Calculated properties

* L12 Pt3In (space group Pm-3m): r²SCAN highest mode slope 2.3 cm-1/GPa, highest mode Gruneisen parameter 2.72, least Gruneisen parameter of modes from 50 cm-1 2.72, bulk modulus 219 GPa
* BeSeO3·H2O (space group P212121): r²SCAN highest mode slope -34.5 cm-1/GPa, highest mode Gruneisen parameter -0.26, least Gruneisen parameter of modes from 50 cm-1 -0.54, bulk modulus 25 GPa
* stannite Cu2HgSiTe4 (space group I-42m): r2SCAN+rVV10 highest mode slope 8.2 cm-1/GPa, highest mode Gruneisen parameter 1.32, least Gruneisen parameter of modes from 50 cm-1 -0.2, bulk modulus 57 GPa
* Cd3BeTe4 (space group I-42m): r2SCAN+rVV10 highest mode slope 16.0 cm-1/GPa, highest mode Gruneisen parameter 1.78, least Gruneisen parameter of modes from 50 cm-1 -0.4, bulk modulus 47 GPa